DFT results

Zr₃TlO [Cmcm, No. 63] / r2SCAN meta-GGA / net magnetic moment μ: 0.00 μB/atom
Mg₂PtSn [F4̄3m, No. 216] / r2SCAN meta-GGA / net magnetic moment μ: 0.00 μB/atom
vanadium diselenide [P6₃/mmc, No. 194] / rev-vdW-DF2 (remark: the magnetic order is undecided) / net magnetic moment μ: 0.00 μB/atom
ordered Mg₀.₁₂₅Zn₀.₈₇₅SnAs₂ [I4̄, No. 82] / HSEsol / net magnetic moment μ: 0.00 μB/atom
Mn₆ZnGeN₂ [P4/mmm, No. 123] / r2SCAN meta-GGA / net magnetic moment μ: 0.01 μB/atom
CeHf₃O₈ [P1̄, No. 2] / HSE06 hybrid DFT / net magnetic moment μ: 0.00 μB/atom
half-Heusler HfIrSb [F-43m] / r2SCAN meta-GGA / net magnetic moment μ: 0.00 μB/atom
Sn2Te3 [R-3m] / HSE06+D3 / net magnetic moment μ: 0.00 μB/atom
PtSn2 [Pnnm] / r2SCAN meta-GGA / net magnetic moment μ: 0.00 μB/atom
YAu₂Si₂ [I4/mmm, No. 139] / DFT (PBEsol) / net magnetic moment μ: 0.00 μB/atom
La₂SnSb [Cmcm, No. 63] / r2SCAN+rVV10 / net magnetic moment μ: 0.00 μB/atom
Ba2SrV2O8 [R-3m] / r2SCAN meta-GGA / net magnetic moment μ: 0.00 μB/atom
Ba₁₆Al₃₁SbO₆₄ [P1, No. 1] / r2SCAN meta-GGA / net magnetic moment μ: 0.00 μB/atom
Ti4AlGe7 [I-4m2] / r2SCAN meta-GGA / net magnetic moment μ: 0.00 μB/atom
Pd8SiSe15O40 [P1] / HSE06+D3 / net magnetic moment μ: 0.00 μB/atom
NaAgSb2 [P21/m] / r2SCAN+rVV10 / net magnetic moment μ: 0.00 μB/atom